Calculated properties

formula  case  functional  remark  molecular adsorption energy (negative if bound) [eV]
methylated amorphous SiO2 (a model of SiOCH), with 2.8 Si-CH3 and 1.4 OH per nm²  pentakis(dimethylamido)tantalum adsorbed on a full inhibitor layer of (dimethylamino)trimethylsilane (bound by SiMe3(NMe2) + H* → SiC3H9* + C2H7N; 0.7 per nm²), 1.45 nm² cell  rev-vdW-DF2//r2SCAN+rVV10  not checked against measurements; one patch of a glass that a learned potential made; the slab may have a lower form  -0.69
a-HfO2 (6.7 OH/nm²)  trichloro(cyclopentadienyl)hafnium adsorbed on a full inhibitor layer of bis(dimethylamino)dimethylsilane (bound by SiMe2(NMe2)2 + H* → SiC4H12N* + C2H7N; 1.7 per nm²), less one molecule per cell,, surface cell area 1.19 nm²  rev-vdW-DF2//r2SCAN+rVV10  not checked against measurements; includes a rearrangement of the surface; one patch of a glass that a learned potential made  -0.98
clean ruthenium (0001) surface  (1-ethyl-1,4-cyclohexadiene)(ethylbenzene)ruthenium adsorbed on a full inhibitor layer of butanal (bound by butanal → C4H7O* + ½ H2; 3.8 per nm²), surface cell area 1.57 nm²  rev-vdW-DF2//r2SCAN+rVV10  not checked against measurements  -0.78
O-terminated TiN(111) with 1 ML O on the sites of the next N layer and H on 1/3 of the O atoms  WF6 adsorbed, surface cell area 0.93 nm²  optB88-vdW//r2SCAN+rVV10  not checked against measurements; crowded by its periodic images; the adsorbed molecule is an ion  -0.92
NH2/NH-terminated amorphous Si3N4 (4.3 NH2/nm², 4.3 NH/nm²)  thiophene adsorbed, surface cell area 1.16 nm²  r2SCAN+rVV10  not checked against measurements; one patch of a glass that a learned potential made; the slab has a lower form  -0.55
a-Ta2O5 (4.7 OH/nm²)  dichlorobis(cyclopentadienyl)hafnium adsorbed, surface cell area 1.27 nm²  rev-vdW-DF2//r2SCAN+rVV10  not checked against measurements; one patch of a glass that a learned potential made; the slab has a lower form  -1.27
Cu2O(100) model of the Cu native oxide, with 5.6 bridging OH sites per nm²  dicarbonyl(methylcyclopentadienyl)(nitrosyl)molybdenum adsorbed, surface cell area 1.43 nm²  rev-vdW-DF2//r2SCAN+rVV10  not checked against measurements  -0.72
clean molybdenum (110) surface  MoO2Cl2 adsorbed on a full inhibitor layer of butanoic acid (bound by nPrCOOH → C4H7O* + O* + ½ H2; 3.9 per nm²), less one molecule per cell,, surface cell area 1.54 nm²  rev-vdW-DF2//r2SCAN+rVV10  not checked against measurements  -2.35
H-capped silicon (100)-(2×1) surface, one H on each atom of the dimers  (cyclopentadienyl)tris(dimethylamido)hafnium adsorbed, surface cell area 1.18 nm²  rev-vdW-DF2//r2SCAN+rVV10  not checked against measurements  -0.64
clean tungsten (110) surface  MoCl5 adsorbed on a full inhibitor layer of trimethoxy(phenyl)silane (bound by SiPh(OMe)3 → SiC9H13O3* + ½ H2; 1.3 per nm²), surface cell area 1.48 nm²  rev-vdW-DF2//r2SCAN+rVV10  not checked against measurements  -3.01
hydroxylated m-ZrO2(-111) with 4.5 × 10¹⁴ bridging OH/cm²  HfCl4 adsorbed on a full inhibitor layer of aniline (bound by aniline + OH* → C6H6N* + H2O; 2.3 per nm²), surface cell area 1.33 nm²  rev-vdW-DF2//r2SCAN+rVV10  not checked against measurements; includes a rearrangement of the surface  -1.23
clean copper (111) surface  H2 adsorbed on a full inhibitor layer of pyrrole (bound by pyrrole → C4H4N* + ½ H2; 4.0 per nm²), surface cell area 1.48 nm²  optB88-vdW//r2SCAN+rVV10  r2SCAN+rVV10 missed its lab check on layers' densities and losses  -0.09
a-Al2O3 (7.2 OH/nm²)  MoO2Cl2 adsorbed on a full inhibitor layer of acetic acid (bound by AcOH + OH* → C2H3O2* + H2O; 5.4 per nm²), less one molecule per cell,, surface cell area 1.11 nm²  r2SCAN+rVV10  not checked against measurements; one patch of a glass that a learned potential made; the reference layer relaxed to a lower form; the slab has a lower form  -1.17
clean rhodium (111) surface  MoCl5 adsorbed, surface cell area 0.99 nm²  RPBE//r2SCAN+rVV10  not checked against measurements; its electronic state is in doubt; r2SCAN+rVV10's magnetism here may be an artefact  -2.07
RuO2(110) (clean surface)  aniline adsorbed, surface cell area 1.18 nm²  RPBE//r2SCAN+rVV10  not checked against measurements; its electronic state is in doubt; r2SCAN+rVV10's magnetism here may be an artefact  -0.61
native oxide of Co metal (wurtzite CoO(0001) model, 5.7 bridging OH groups per nm²)  HfCl4 adsorbed on a full inhibitor layer of aniline (bound by aniline + OH* → C6H6N* + H2O; 3.6 per nm²), surface cell area 1.40 nm²  r2SCAN+rVV10  not checked against measurements; includes a rearrangement of the surface  -2.47